Computed values

## α-TeO2 [P41212]
r2SCAN+D4 results
static ε$_{r}$: 21.5
lab value: static permittivity 23.44 (single crystal)

## NiTa2O6 [P42/mnm]
HSEsol results
static ε$_{r}$: 27.2
lab value: static permittivity 25 (ceramic, at microwave frequency)

## zircon (ZrSiO$_{4}$)
revPBE+D3 results
static ε$_{r}$: 13.3
lab value: static permittivity 12 (zircon, 293 K)

## AlN
HSE06+D3 results
static ε$_{r}$: 8.0
lab value: static permittivity 8.8 (wurtzite)